Calculated properties

At the r²SCAN level, Al2GaScO6 (#15) shows a computed VBM–CBM gap of 4.5 eV.
According to HSE06, Ta4Ca5O15 (#165) has a computed VBM–CBM gap of 4.9 eV.
According to HSE06, NpTlBr6 (#12) has a computed VBM–CBM gap of 1.8 eV.
According to HSE06, C10H8N4O3S (P21) has a computed VBM–CBM gap of 4.2 eV.
According to HSE06, Y2Ag3ScTe6 (C2/m) has a computed VBM–CBM gap of 1.2 eV.
According to HSE06, MnIn2PaO6 (R3) has a computed VBM–CBM gap of 0.1 eV.
According to HSE06, C14H18N4O2 (P-1) has a computed VBM–CBM gap of 2.8 eV.
At the r²SCAN level, ZnBiAg2F8 (#10) shows a computed VBM–CBM gap of 0.1 eV.
According to HSE06, Sn2Ca3Si4O14 (#15) has a computed VBM–CBM gap of 4.3 eV.
According to HSE06, BiPd14Sb (#123) has a computed VBM–CBM gap of 0.0 eV.
At the HSE06 level, C20H32CoN10O8 (#2) shows a computed VBM–CBM gap of 4.6 eV.
At the HSE06 level, MoBaTlF6 (#163) shows a computed VBM–CBM gap of 2.8 eV.
At the HSE06 level, MoTa4S8 (#194) shows a computed VBM–CBM gap of 0.0 eV.
At the r²SCAN+rVV10 level, C6H7ClO3 (#62) shows a computed VBM–CBM gap of 3.2 eV.
At the r²SCAN level, Rb4Mg3H10 (I4/mmm) shows a computed VBM–CBM gap of 3.4 eV.
At the HSE06 level, C24H24Cl6Cu2N4O8 (#2) shows a computed VBM–CBM gap of 3.8 eV.
According to HSE06, Ti2Se2S (R-3m) has a computed VBM–CBM gap of 0.0 eV.
At the r²SCAN level, Hf3PbRb2O8 (#160) shows a computed VBM–CBM gap of 4.2 eV.
According to HSE06, AgPdIrO6 (P-31c) has a computed VBM–CBM gap of 0.0 eV.
At the HSE06 level, Bi4RuCl2 (#87) shows a computed VBM–CBM gap of 1.1 eV.
According to HSE06, Na2Zn(SeO4)2·2H2O (#2) has a computed VBM–CBM gap of 5.5 eV.
According to r²SCAN, GeS (#70) has a computed VBM–CBM gap of 0.8 eV. As measured, GeS (phase not stated) has a band gap of 1.65 eV (indirect, bulk).
According to HSE06, DySm3O6 (#148) (remark: 4f levels left out) has a computed VBM–CBM gap of 5.5 eV.
According to r²SCAN+rVV10, C22H24N2O8 (#2) has a computed VBM–CBM gap of 2.0 eV.
According to HSE06, Na4OBr2 (#139) has a computed VBM–CBM gap of 3.5 eV.
According to HSE06, Rb5CuO5C (#25) has a computed VBM–CBM gap of 2.2 eV.
At the HSE06 level, Zr2AgNaF11 (#2) shows a computed VBM–CBM gap of 3.1 eV.
According to HSE06, Ni2NaS3 (#164) has a computed VBM–CBM gap of 1.0 eV.
According to HSE06, MnNdPO (#129) (remark: 4f levels left out) has a computed VBM–CBM gap of 1.7 eV.
According to HSE06, AlGaCr6 (#200) has a computed VBM–CBM gap of 0.0 eV.
According to HSE06, Sr5Sb3 (#193) has a computed VBM–CBM gap of 0.0 eV.
At the r²SCAN level, monazite-type ThSiO4 shows a computed VBM–CBM gap of 5.4 eV.